Simulation summary

crystal & symmetry & functional & shear modulus (Hill average) [GPa] & Young's modulus (Hill average) [GPa] & elastic constant C11 [GPa] & elastic constant C12 [GPa] & elastic constant C44 [GPa] \\
\hline
In3GaN4 & P-43m & r2SCAN+rVV10 & 62.32 & 165.6 & 204.2 & 139.1 & 96.04 \\